First-principles data

Calculations on KAs$_{4}$O$_{6}$I [P6/mmm, No. 191] (+0.5% isotropic strain within the (0001) plane) with DFT-PBE yield an electron effective mass of 0.37 m0.
With DFT-PBEsol, we obtain for elpasolite Cs$_{2}$LiLaCl$_{6}$ [Fm-3m, No. 225] ([001]–[110] shear strain: +2.25%) a static dielectric constant ε$_{0}$ of 11.4.
Calculations on Ta$_{2}$ZrCN$_{2}$ [Pm, No. 6] (lattice fixed to that of Ta$_{2}$NbCN$_{2}$) with DFT (LDA) yield an electronic density of states near the Fermi level (within about 0.2 eV) of 0.434 states/eV per atom.
Calculations on Cd$_{2}$ZnSe$_{3}$ [P3m1, No. 156] (+1.5% isotropic strain within the (11-20) plane) with DFT-PBEsol yield a hole effective mass (harmonic mean over directions) of 0.164 m0, a strain energy of 2.806 meV/atom and a mean in-plane stress (negative in compression) of 1.261 GPa.
Calculations on B2 RuTa [Pm-3m] with DFT (LDA) yield a formation energy from the elements of -0.24 eV per atom.
With DFT-PBE, we obtain for ScCrB$_{4}$ [Pbam, No. 55] a largest single-site spin moment (m$_{max}$) of 0.880 Bohr magnetons.
With WC, we obtain for NiAl$_{3}$ [R-3m, No. 166] (+1.5% strain applied along the [0001] axis) a calculated bandgap energy of 0.00 eV. As measured, unstrained NiAl3 (Pnma) has a band gap of 0 eV (metallic, no gap).
Calculations on ScGe$_{2}$SbTe$_{5}$ [P3m1, No. 156] (-2.4% isotropic strain within the (0001) plane) with rev-vdW-DF2 (remark: doubtful: the gap is so narrow that the bands may be inverted) yield an electron effective mass of 0.55 m0.
With DFT (r2SCAN), we obtain for CdZnSe$_{2}$ [P3m1, No. 156] (remark: without LO-TO splitting) a highest-frequency Γ mode without LO–TO splitting of 209 cm⁻¹.
Calculations on cubic antiperovskite Ca$_{3}$SnO ([001]–[110] shear strain: +4.5%) with hybrid DFT (HSE06) yield a calculated smallest valence-to-conduction band gap at the same k-point of 0.218 eV.
Calculations on TiVO$_{4}$ [P2$_{1}$/c, No. 14] (-2.4% strain applied along the [100] axis) with DFT-PBE yield a distance from O to its farthest first-shell neighbor of 1.982 Å and an avg. transverse strain ε$_{T}$ of 0.809 %.
Calculations on YSc$_{2}$In$_{2}$N$_{5}$ [R3m, No. 160] with PET-OMat-S (machine-learned potential) yield an average volume per atom of 12.7 A^3/atom.